Compound; Space group; Case; Theory; Remark; Principal ¹⁷O hyperfine value (smallest in size) [MHz]; Principal ¹⁷O hyperfine value (middle in size) [MHz]; Principal ¹⁷O hyperfine value (largest in size) [MHz]; Core-polarization part of the isotropic ¹⁷O hyperfine coupling [MHz]
rutile TiO2; #136; Ru on the Ti site (Ru_Ti), charge 0, spin 1, about D2h symmetry, nucleus: O with 3 Ti at 1.94 to 1.98 Å, 4.58 Å from the atom with the most spin, mean of 8 alike; HSE06; -; 0.10; 0.14; -0.56; 0.12
cubic Y2O3; Ia-3; Si on Y's site, charge 0, spin 1/2, on the Y site with 6 O at a mean 2.28 Å, about C1 symmetry, nucleus: O with 4 Y at 2.21 to 2.31 Å, 2.31 Å from the atom with the most spin; HSE06; this charge is never the stable one; -8.89; -9.10; -14.4; 1.02